Calculated properties

We ran r²SCAN+rVV10 on the band of the bend of OH bonded to Si (one mode per cell) at the reacting site after the step O-H* + GaMe3 → O-GaMe2* + CH4 on α-cristobalite SiO2(101) with 4.9 single silanols per nm² (1.6 nm² cell) (remark: the product may have lower forms) and found that its contribution of the assigned motion to the band is 78 %.